We ran ωB97X-D3(BJ) on the gas-phase oxidative addition Ru(Me-amd)2(CO) + HI → RuH(Me-amd)2I(CO) (Me-amd: N,N'-dimethylacetamidinate) (remark: the path may end in a higher isomer of the product) and found that its I-H distance (broken bond, in the product) is 3.87 Å, its I-H Mayer bond order (broken bond, in the product) is 0.00, its Ru-I distance (new bond in the product) is 2.69 Å, its Ru-I Mayer bond order (new bond in the product) is 0.94, its Ru-H distance (new bond in the product) is 1.54 Å and its Ru-H Mayer bond order (new bond in the product) is 0.82.